Calculated properties

Task: estimate the PBEsol (partly with r²SCAN force constants) + T-matrix and Boltzmann transport result for Br_{O} in magnesium monoxide (charge +1, no free-carrier scattering, 1e20 defects/cm³) (remark: the same calculation in r2SCAN missed its lab check on dopants that give free carriers; the defect's scattering is probably a little low).
Answer: lattice contribution to thermal conductivity at 300 K including boundary scattering with L_b = 20 nm 15.2 W m⁻¹ K⁻¹, lattice contribution to thermal conductivity at 300 K including boundary scattering with L_b = 100 nm 22.7 W m⁻¹ K⁻¹ and lattice contribution to thermal conductivity at 300 K including boundary scattering with L_b = 1000 nm 30.0 W m⁻¹ K⁻¹

Q: What does HSE06-D3(BJ)//r²SCAN+rVV10 give for the reaction SiH2(g) + Cl* → SiH2Cl* (insertion in a surface bond) at a surface Ge atom on Cl-covered Ge(110) (1.36 nm² cell) (remark: not checked against measurements; a structure isn't fully relaxed; includes the strain of a crowded layer)?
A: The reactant adsorption energy (negative if bound) is -0.51 eV and the energy change on going from the separated reactants to the product is -3.39 eV.

Task: estimate the r²SCAN on HSE06 geometries result for Ti_{i} in 4H-carborundum (P63mc) (4H polytype, charge +2, spin 1, about C3v symmetry, nucleus: Ti with 6 C at 2.09 to 2.34 Å and 6 Si at 2.22 to 2.53 Å, part of the defect and with the most spin) (remark: transition-metal guests' couplings missed their lab check; the orbital term is left out, and may be large; in a test radical the isotropic part was over 25% off the all-electron value).
Answer: anisotropic HFCC b(⁴⁷Ti) in A∥ = A_iso + 2b 3.05 MHz

Q: What does r²SCAN give for the O_{As}-H_{i} associate in aluminium arsenide (charge 0, Cs symmetry, local vibrational mode: the 2nd highest of 10 found about its light atoms, a bend or wag of H across its bonds to Al and Al) (remark: further local modes may be missing)?
A: The kinetic energy distribution (KED) fraction for the H atom in the defect is 0.93, the kinetic energy distribution (KED) fraction for the O atom in the defect is 0.05 and the tilt of the defect H atom's oscillation direction away from ⟨100⟩ is 20 °.

Task: estimate the TASK on r²SCAN+rVV10 geometries result for 2H-WSe2 (P63/mmc) with P on 6.25% of the Se sites (2.0×10²¹ cm⁻³) (bulk layered crystal, periodic array of neutral dopants, at the undoped r2SCAN+rVV10 lattice, no spin-orbit coupling) (remark: the same calculation in HSE06 missed its lab check).
Answer: c-axis optical mass m*_opt (undoped host, rigid bands, same hole concentration) 1.58 m₀ and hole optical effective mass perpendicular to c from the rigid bands of the pristine host at equal carrier density 0.708 m₀

Q: What does scalar-relativistic r²SCAN give for the Mn–Se pair (neutral atoms, isolated) (lowest electronic state found, classical scattering by the repulsive part of the potential, by centre-of-mass energy) (remark: not checked against measurements)?
A: The diffusion cross section at 100 eV is 3.77 Å², the diffusion cross section at 300 eV is 2.34 Å², the diffusion cross section at 1000 eV is 1.22 Å² and the diffusion cross section at 3000 eV is 0.610 Å².

Task: estimate the B2GP-PLYP-D3(BJ)//ωB97X-D3(BJ) result for the gas-phase dissociative ionization e⁻ + Ti(NMe2)2 → Ti(NMe2) + NMe2⁺ + 2 e⁻ (remark: not checked against measurements; a ground state's spin is unsure; the ion is taken intact, though it has a lower isomer).
Answer: E_th (thermochemical, 0 K) 12.43 eV

Task: estimate the PBEsol (partly with r²SCAN force constants) + T-matrix and Boltzmann transport result for Cl_{O} in cubic diindium trioxide (charge +1, no free-carrier scattering, 1e20 defects/cm³) (remark: the same calculation in r2SCAN missed its lab check on dopants that give free carriers; the defect's scattering is probably a little low).
Answer: phonon thermal conductivity at 300 K with defect-induced force-constant changes but no mass difference 11.6 W m⁻¹ K⁻¹

Task: estimate the r²SCAN+rVV10//rev-vdW-DF2 result for SiN* + * → N* + Si* on Rh(111), with * a surface site (remark: not checked against measurements; the slab's lower magnetic state isn't used).
Answer: ΔE_r (each adsorbed species calculated separately) -0.66 eV

Task: estimate the r²SCAN-D4/SMD//B3LYP-D4 result for the aqueous oxidation of the Si-P bond of SiH2(OH)-PH2 (a cluster model of phosphorus-doped silicon) by peracetic acid (3 further explicit waters, etchant at 1 mol/L, multistep oxidation) (remark: this method missed its lab check; no saddle was found, so a constrained structure stands in for it).
Answer: relative Gibbs energy of TS3 (Si-O scission and H transfer, 25 °C, separated reactants = 0) -277.6 kJ/mol

Q: What does r²SCAN give for AlN:La (16.7 cat%), layered hexagonal structure with the layers fixed flat (clamped to the wurtzite phase's (0001) plane at +1% biaxial strain, one quasi-random Al40La8N48 cell) (remark: not checked against measurements)?
A: The ΔE relative to the wurtzite film is 399.6 meV per formula unit.

Q: What does harmonic transition-state theory on optB88-vdW//rev-vdW-DF2 give for the reaction CuI* + BH2* → Cu* + BH2I* on Cu(111) (remark: the same calculation in rev-vdW-DF2 missed its lab check on barriers; no saddle was found on the path; a reactant or product has no intact minimum)?
A: The lg(k_f/s⁻¹) at 200 °C, site-normalised, unit coverages is 10.1, the lg(k_f/s⁻¹) at 300 °C, site-normalised, unit coverages is 10.7 and the lg(k_f/s⁻¹) at 400 °C, site-normalised, unit coverages is 11.1.

Task: estimate the r²SCAN+rVV10 result for an antiparallel bilayer of SnSe2 on HfSe2 with its upper layer shifted 5/12 of the cell's long diagonal from AbC CbA stacking (sites lettered from the bottom, anions in capitals, strained to a common lattice, AbC AcB is at 1/3) (remark: not checked against measurements).
Answer: energy difference relative to the AbC AcB stacking configuration 9.80 meV per unit cell, van der Waals gap (distance between facing atomic planes) 3.217 Å and electrostatic potential of the top vacuum region relative to the bottom one 26.3 mV

Task: estimate the HSE06 on r²SCAN+rVV10 geometries result for a free-standing (001) slab of tetragonal (P42/nmc) HfO2 with 4 cation layers (indexed on a 3.6 × 3.6 × 5.2 Å cell, with 2 × (O replaced by 2 F) on each face per 25 Å² cell) (remark: not checked against measurements; the film left that phase as it relaxed, and what it became depends on the search).
Answer: surface excess energy per unit area, averaged over the top and bottom surfaces and referenced to the crystal and free HF and H2O at 0 K -1.258 J/m^2, formation energy relative to bulk monoclinic P21/c and gas-phase HF and H2O at 0 K -344.3 meV per cation, reaction energy ΔE_r of the pristine film with HF, releasing H2O, per O replaced by 2 F (negative if favourable) -2.044 eV and abs(E_vac(top face) − E_vac(bottom face)) 0.01 eV

Task: estimate the detailed balance with unit sticking on optB88-vdW//rev-vdW-DF2 result for BH2N(C(CH3)(NCH3))(CH3)(ad) on the ruthenium (0001) crystal face (remark: the same calculation in rev-vdW-DF2 missed its lab check on binding energies).
Answer: log10 k_des(200 °C) in s⁻¹ -14.1, log10 k_des(300 °C) in s⁻¹ -8.0 and log10 k_des(400 °C) in s⁻¹ -3.7

Task: estimate the HSE06 on r²SCAN geometries result for an O atom (neighbours Ga at 1.85 Å (which has 4 O), Ga at 1.86 Å (3 O), In at 2.22 Å (5 O); 3.1 Å from the defect) at an O vacancy (charge +1; the missing O was bonded to 2 In and 1 Ga; nearest metals Ga at 1.8 Å, In at 2.4 Å, In at 3.0 Å, Zn at 3.1 Å and In at 3.4 Å) in low-density amorphous InGaZnO4 (5.53 g/cm³) (remark: not checked against measurements; a learned potential made the glass; it may ionize in a larger cell; this form is never the stable one in HSE06).
Answer: contact hyperfine parameter for O-17 -81.6 MHz, smallest-magnitude ¹⁷O A-tensor principal component -75.1 MHz, intermediate-magnitude ¹⁷O A-tensor principal component -75.3 MHz and largest-magnitude principal component of the oxygen-17 hyperfine interaction -94.5 MHz

Q: What does RPBE on r²SCAN geometries give for Au migration by the interstitial mechanism in MoSi2 (I4/mmm) (remark: not checked against measurements; may not be converged with the cell's size)?
A: The formation energy of the highest transition state for Au migration, referenced to bulk Au is 6.97 eV.

Task: estimate the r²SCAN result for silicon-doped ZrO2, monoclinic P21/c polymorph, 6.25% cation-site doping (clamped to the polar phase's (111) plane at +3% biaxial strain, in its own lowest orientation, one quasi-random Zr30Si2O64 cell) (remark: not checked against measurements).
Answer: average clamped static dielectric constant 21.1, static ε^S_33 in the film frame, long axis at ~55° and twofold axis at ~55° to the film normal, normal within the obtuse monoclinic angle 20.8, average ion-clamped dielectric constant ε_∞ 4.85, lowest principal static κ at fixed strain 17.0, intermediate principal low-frequency dielectric constant at constant strain, ionic plus electronic 22.0 and largest principal static relative permittivity ε^S 24.4

Task: estimate the ωB97M(2)//PBE0-D3(BJ) result for the gas-phase reaction Pb(NEt2)4 → Pb(NHEt)(NEt2)3 + C2H4 (remark: not checked against measurements).
Answer: ΔH^‡(298 K), single step 239.1 kJ/mol

Q: What does r²SCAN+rVV10//rev-vdW-DF2 give for Al(N(CH3)2)2Cl/CoAl(110) (Al/Co termination) (remark: the same calculation in rev-vdW-DF2 missed its lab check; the slab's lower magnetic state isn't used)?
A: The adsorption energy E_ads (negative = bound) is -2.70 eV and the E_f [Al(s)/CH4(g)/NH3(g)/HCl(g)/H2(g) references] is -0.06 eV.

Task: estimate the HSE06-D3(BJ)//r²SCAN+rVV10 result for the ligand transfer F* + BCl3 → Cl* + BFCl2, which hands Cl to a top Zn atom (originally bonded to 5 F) on ZnF2 surface with (110) orientation (1.65 nm² cell) (remark: r2SCAN+rVV10 missed its lab check on barriers; no saddle was found).
Answer: activation energy from the adsorbed state 0.41 eV and overall barrier including desorption (largest rise from any state to a later one) 0.41 eV

Q: What does transition-state theory on r²SCAN+rVV10 give for the reaction H* + H* → H2(g) (recombinative desorption) at neighbouring atoms of two dimers in one row (Si-H and Si-H) on H/Si(001)-(2×1) with one subsurface Sn atom under the active site (2.36 nm² cell) (remark: this method missed its lab check on barriers)?
A: The log10 k (k in s⁻¹) at 400 °C is -2.4, the log10 k (k in s⁻¹) at 600 °C is 1.6, the log10 k (k in s⁻¹) at 800 °C is 4.1 and the log10 k (k in s⁻¹) at 1000 °C is 5.8.

Task: estimate the PBEsol + Boltzmann transport with a constant mean free path result for orthorhombic CuMg4Y (Cmmm) (r2SCAN structure, axes c < a < b) (remark: the same calculation in r2SCAN missed its lab check; a component's sign depends on the scattering that is assumed; so anisotropic that a polycrystal's value can lie far from the mean).
Answer: ordinary low-field Hall coefficient R_H for B ∥ a at 295 K (negative for electrons) -0.600 ×10⁻¹⁰ m³/C, normal Hall coefficient at 295 K (low field along b, negative for n-type conduction) 0.481 ×10⁻¹⁰ m³/C, 295 K low-field ordinary Hall coefficient (B along c, electrons negative, holes positive) -5.21 ×10⁻¹⁰ m³/C and ordinary R_H at 295 K (low-field limit, directional average, negative if electron-like) -1.78 ×10⁻¹⁰ m³/C

Task: estimate the CCSD(T)//ωB97X-D3(BJ) result for the unimolecular decomposition of InF2(NH2)(g) to InF(NH2)(g) and F(g) (remark: not checked against measurements).
Answer: bond cleavage energy at 0 K 4.69 eV